{"formula": "cubic Rh", "sg": "Fm3̄m", "case": "Al on Rh's site at the 1/2⟨110⟩ edge dislocation, Burgers vector b = 1/2⟨110⟩, ξ = ⟨112⟩, glide on (111), linear defect density of 1 per 9.3 Å", "xc": "r2SCAN on PBEsol geometries", "remark": "this method missed its lab check in other metals", "binding energy to the dislocation (positive if they attract) [eV]": 0.27}